Calculated properties

Ag3SbSe3 (R3c, #161) / HISS+SOC / theoretical Eg (direct) 2.264 eV
AgLi2AsS4 (I-42m, #121) / HSE / theoretical Eg (direct) 2.960 eV
BSi2As (I-42d) / HSE / theoretical Eg (direct) 0.619 eV
SiGe (P3m1), at 3 GPa / GW (G0W0 from PBEsol) / theoretical Eg (direct) 1.418 eV
K2LaYO4 (P2/m, #10) / DD-RSH-CAM / theoretical Eg (direct) 6.850 eV
K2CaIBr3 (Cm, #8), +1% uniaxial deformation along [010] / HSE / theoretical Eg (direct) 4.671 eV
alpha-PbO2 (Pbcn, #60), applied [001]–[100] shear of +3.6% / mBJ (remark: doubtful: the gap is so narrow that the bands may be crossed or inverted) / theoretical Eg (direct) 0.097 eV
YVO4 (I41/amd, #141) / HISS+SOC / theoretical Eg (direct) 5.393 eV; vs experiment: band gap 3.8 eV
Ra2AsI (R-3m, #166), -1% uniaxial deformation along [11-20] / HLE17 / theoretical Eg (direct) 1.972 eV
TaRuP (F-43m, #216) / SCAN+rVV10 / theoretical Eg (direct) 1.744 eV
zinc-blende SiC, (110) plane strained biaxially by +0.5% / HSE / theoretical Eg (direct) 5.647 eV; vs experiment: unstrained SiC (cubic, F-43m): smallest direct gap 6.0 eV (300 K)
zinc-blende GaAs (F-43m), +4.5% shear strain between [001] and [110] / HSE / theoretical Eg (direct) 1.063 eV / E(ε) − E(0) 8.634 meV atom⁻¹ / shear stress τ 2.678 GPa; vs experiment: unstrained GaAs (F-43m): band gap 1.43 eV (bulk)
MnAlSi (I4mm, #107) / r²SCAN / theoretical Eg (direct) 1.128 eV
GaTaO4 (Cmmm, #65), +3% uniaxial deformation along [010] / HSE / theoretical Eg (direct) 3.709 eV / E(ε) − E(0) 5.734 meV atom⁻¹ / σ (uniaxial, tension positive) 5.643 GPa
Cu2AlBSe4 (I-4, #82) / r²SCAN / theoretical Eg (direct) 1.829 eV
ordered AlP0.5Sb0.5 (R3m, #160), +2.25% uniaxial deformation along [0001] / HSE / theoretical Eg (direct) 1.203 eV / E(ε) − E(0) 4.894 meV atom⁻¹ / σ (uniaxial, tension positive) 2.828 GPa
Ca2AsF (Pmmn) / WC / theoretical Eg (direct) 1.099 eV
Ga2Al3P2As3 (R3m), on the lattice of In2Al3P2As3 / HSE / theoretical Eg (direct) 1.619 eV
In2Al3As3P2 (R3m) / HSE / theoretical Eg (direct) 2.184 eV
Mg5ZnO6 (P-3m1, #164) / DSH / theoretical Eg (direct) 7.016 eV
cristobalite-type AlPO4 (I-4, #82), +2.25% uniaxial deformation along [100] / r²SCAN / theoretical Eg (direct) 6.392 eV
Li4AuI2Cl (P2/m) / PBEsol+D3 / theoretical Eg (direct) 1.741 eV
BaSr2Bi2 (P-3m1, #164), lattice fixed to that of BaSr2Sb2 / HSE (remark: doubtful: two programs disagree under PBEsol) / theoretical Eg (direct) 1.514 eV
Mg2SiO4 (P-3m1, #164) / HSE12 / theoretical Eg (direct) 7.200 eV; vs experiment: Mg2SiO4 (forsterite, Pnma): optical gap 7.5 eV (single crystal, onset of absorption, possibly excitonic, band gap may be higher, optical transmission)